DFT results

Task: estimate the dielectric-dependent range-separated hybrid r2SCAN result for substitutional Ru on the W site next to Se vacancy in freestanding 2H-WSe2 monolayer.
Answer: stable charge state at midgap Fermi level 0.00 e, maximum stable defect charge q_max 1 e and most negative stable charge state -1 e

Q: What does PBEsol give for Al-doped polar orthorhombic ZrO2 (Pca2₁) with Al on 6.25% of cation sites and charge-compensating vacancies on 1.56% of O sites ((001) film at 0% biaxial strain, one quasi-random Zr30Al2O63 cell) (remark: not checked against measurements)?
A: The ε_r^S (static, mean) is 31.0, the through-thickness static dielectric constant at fixed strain is 40.6, the one third of the trace of the optical dielectric tensor is 5.39, the ε_aa(0) at fixed strain, a being the long axis is 22.4, the κ along b (static, fixed strain) is 30.0 and the low-frequency dielectric constant along [001], the polar axis, at constant strain is 40.6.

Q: What does HSE06 give for N_O in hafnium dioxide (Pca21, #29) (in its lowest form at each charge) (remark: not checked against measurements)?
A: The relaxation volume in charge state +1 with the Fermi level at the valence band maximum is 4.7 Å3, the charge-state +1 relaxation volume, Fermi level pinned to the conduction band edge is 6.2 Å3, the biaxial strain coefficient of the formation energy ((001) plane, tensile strain positive) in charge state +1, Fermi energy at the valence-band maximum is -49 meV/% and the formation energy change per unit tensile strain under [100] uniaxial stress, q = +1, E_F at the valence band maximum is 20 meV/%.

Task: estimate the PBEsol ΔSCF on r2SCAN+rVV10 geometries result for an F atom (in HF, which has no bond to the surface; bonded to H; accepting 2 H bonds from O, donating an H bond to O) of reacted F2 (split into F (on O) and HF (with H from the slab, with no bond to the surface)) on hydroxyl-covered (0001) face of alpha-Al2O3 bearing 15.3 bridged OH groups per square nanometre (coverage 0.73 per nm²) (remark: not checked against measurements; other products may be lower).
Answer: F 1s CLS vs. F-bonded F in gas-phase F2 -7.13 eV

Task: estimate the r²SCAN result for an O atom (bonded to 2 In and 1 Zn; 3.00 Å from the defect) at an O vacancy holding two H (charge 0; as two H on metals; the missing O was bonded to 2 In and 1 Zn; nearest metals In at 2.0 Å, Zn at 2.1 Å, In at 2.1 Å, Zn at 3.6 Å and Zn at 3.6 Å) in amorphous InGaZnO4 with a low mass density of 5.53 g cm⁻³ (remark: such values missed their lab check; a learned potential made the glass).
Answer: NQCC C_Q for ¹⁷O 4.16 MHz and asymmetry parameter η of the electric field gradient tensor 0.81

Task: estimate the transition-state theory on rev-vdW-DF2//r2SCAN+rVV10 result for the reaction Ru(C6H6)(chd) → C12H13Ru* + H* (by C-H scission; Ru(C6H6)(chd) = (benzene)(1,3-cyclohexadiene)ruthenium) at a full inhibitor layer of aniline (bound by aniline → C6H6N* + ½ H2; 1.9 per nm²), less one molecule per cell, on clean Ru(0001) (1.57 nm² cell, gas at 10 Pa) (remark: not checked against measurements; an unconfirmed saddle; with estimated vibrations).
Answer: Arrhenius activation energy of the reaction from the adsorbed state at 250 °C 0.44 eV, log10(k/s⁻¹) from the adsorbed state at 250 °C 8.9, log10 of the rate constant of the reverse reaction in s⁻¹ at 250 °C 9.9 and log10 of the probability of reaction per gas-surface collision at 250 °C 0.0

Q: What does scalar-relativistic ωB97M-V give for an isolated pair of neutral O and Nb atoms (lowest electronic state found, head-on collision, by centre-of-mass energy) (remark: not checked against measurements)?
A: The classical turning point at 1000 eV is 0.4348 Å and the classical turning point at 3000 eV is 0.2836 Å.

Q: What does r2SCAN + Landauer transport give for the fcc Rh Σ3(111)[1-10] symmetric tilt GB (coherent twin) with Ti solute (substituting for Rh, 3.2 solute atoms per nm²) (remark: this method missed its lab check on pure metals' clean boundaries; may not be converged)?
A: The Δγ_GB (specific resistance change from the clean GB) is 0.179 fΩ m², the resistance-area product is 0.253 fΩ m², the mean electron reflection probability is 35.8 % and the area-normalised Landauer conductance, G/A is 1.419 ×10¹⁵ S/m².

Q: What does rev-vdW-DF2 give for In5/H-Si(111), with one H on every top Si atom (lowest form found, unreacted with the surface) (remark: the same calculation in r2SCAN+rVV10 missed its lab check; a larger cell may hold a lower, longer shape; rests on an intact structure that is metastable against reacting with the surface)?
A: The cluster binding energy per atom vs. separated adatoms on the surface (positive = bound) is 0.72 eV, the energy required to detach a single atom from the cluster onto the bare surface as an isolated adatom is 0.96 eV, the average binding energy per atom of the supported cluster, free-atom reference (positive = bound) is 1.51 eV and the ΔE of fission into supported clusters of size 3 and 2 is 1.93 eV.

Q: What does RPBE on r2SCAN geometries give for Ge_Ti in dititanium nitride (P42/mnm, #136) (rich limits set by the pure elements or spontaneous vacancies, ignoring other compounds) (remark: not checked against measurements)?
A: The solution energy of Ge under Ti-rich conditions, relative to bulk Ge is 3.45 eV and the solution energy of Ge under N-rich conditions, relative to bulk Ge is 1.67 eV.

Task: estimate the rev-vdW-DF2//r2SCAN+rVV10 result for the reaction O-H* + Hf(NMe2)4 → O-Hf(NMe2)3* + HNMe2 (Hf(NMe2)4 = tetrakis(dimethylamido)hafnium) at a full inhibitor layer of butyl(dimethylamino)dimethylsilane (bound by SiMe2(nBu)(NMe2) + H* → SiC6H15* + C2H7N; 2.1 per nm²), less one molecule per cell, on a-SiO2 with a surface OH coverage of 4.1 per nm² (1.45 nm² cell) (remark: not checked against measurements; one patch of a glass that a learned potential made; the slab has a lower form).
Answer: E(adsorbed products) − E(separated reactants) -1.83 eV and reaction energy to the fully separated products, referenced to the separated reactants -1.48 eV

Q: What does rev-vdW-DF2 give for the reaction Ti(N(CH3)2)2* → Ti(N(CH3)2)* + N(CH3)2* on Al-terminated γ-TiAl(110) (remark: this method puts whole depositions too far uphill)?
A: The reaction energy for separately adsorbed reactants and products is 0.72 eV.

Task: estimate the transition-state theory on rev-vdW-DF2//r2SCAN+rVV10 result for tricarbonyl(trimethylenemethane)ruthenium adsorbed on a full inhibitor layer of 1,2,4-triazole (bound by triazole + NH2* → C2H2N3* + NH3; 3.4 per nm²), less one molecule per cell, on amorphous Si3N4 with 4.3 NH2 and 4.3 NH per 100 Å² of surface (1.16 nm² cell) (remark: not checked against measurements; one patch of a glass that a learned potential made; the slab has a lower form; with estimated vibrations).
Answer: activation energy of non-dissociative desorption at 250 °C (Arrhenius) 0.58 eV, log10 of the molecular desorption rate constant in s⁻¹ at 150 °C 10.6, log10 of the molecular desorption rate constant in s⁻¹ at 250 °C 11.9 and log10 of the molecular desorption rate constant in s⁻¹ at 350 °C 12.8

Q: What does BEEF-vdW on rescaled rev-vdW-DF2 geometries give for Ti-doped Pd(100) (one substitutional dopant, site 1.9 Å below the surface) (remark: the same calculation in rev-vdW-DF2 missed its lab check on pure metals)?
A: The Ti_Pd defect formation energy with chemical potentials from solid Ti and solid Pd is -3.30 eV and the E_segr from a like site at 3.9 Å depth to this site (negative if exothermic) is -0.14 eV.

Q: What does r²SCAN give for Pt_Ti in titanium trialuminide (I4/mmm, #139) (remark: not checked against measurements)?
A: The solution energy of Pt relative to bulk Pt and bulk Ti is 0.20 eV.

Q: What does r2SCAN+rVV10 give for orthorhombic Pca2₁ ZrO2 ((011) film at -2% biaxial strain, single domain, axis 1 the long one and 3 along the polarization as counted from fluorite) (remark: not checked against measurements)?
A: The piezoelectric tensor element e33 is -1.85 C/m², the piezoelectric tensor element e31 is -1.05 C/m², the piezoelectric tensor element e32 is -1.73 C/m², the piezoelectric tensor element e15 is -0.07 C/m² and the piezoelectric tensor element e24 is 0.85 C/m².